[HSE06 on r²SCAN geometries] InGaZnO4 in the amorphous state, O atom (neighbours In at 2.16 Å (which has 6 O), In at 2.19 Å (6 O), In at 2.20 Å (4 O), In at 2.24 Å (6 O); 3.47 Å from the defect) at interstitial H (charge -1; as H on metal; nearest metals Zn at 1.8 Å, In at 1.8 Å, In at 2.6 Å, In at 3.2 Å and Ga at 3.3 Å) (remark: such values missed their lab check; a learned potential made the glass; usually not the lowest form at this charge; includes a lasting rearrangement of the glass): ¹⁷O quadrupolar coupling constant C_Q = -1.21 MHz, EFG asymmetry parameter η = 0.31
[HSE06 on r²SCAN geometries] Ga2O3 in the amorphous state, O atom (bonded to 3 Ga at 1.87 to 1.88 Å), defect-free quenched configuration #2 (remark: such values missed their lab check; a learned potential made the glass): ¹⁷O quadrupolar coupling constant C_Q = 5.74 MHz
[r2SCAN meta-GGA] In-Ga-Zn oxide (amorphous, 2:1:1 metal atomic ratio), O atom (bonded to 1 In, 1 Ga and 1 Zn; to 2 In and 1 Ga without the defect; 2.13 Å from the defect) at an O vacancy (charge +2; the missing O was bonded to 2 Ga and 1 Zn; nearest metals Zn at 2.0 Å, Ga at 2.2 Å, Ga at 2.3 Å, Ga at 2.5 Å and Ga at 3.3 Å) (remark: such values missed their lab check; a learned potential made the glass): ¹⁷O quadrupolar coupling constant C_Q = 3.67 MHz, EFG asymmetry parameter η = 0.35
[r2SCAN meta-GGA] a-InGaO (In:Ga = 1:1), O atom (bonded to 2 In and 1 Ga; 3.38 Å from the defect) at interstitial H (charge -1; as a hydroxyl; nearest metals In at 2.7 Å, In at 2.7 Å, Ga at 2.9 Å, In at 3.0 Å and In at 3.0 Å) (remark: such values missed their lab check; a learned potential made the glass; metals trap two of the electrons, and in HSE06 such forms are almost never as stable as charge +1): ¹⁷O quadrupolar coupling constant C_Q = 4.32 MHz, EFG asymmetry parameter η = 0.64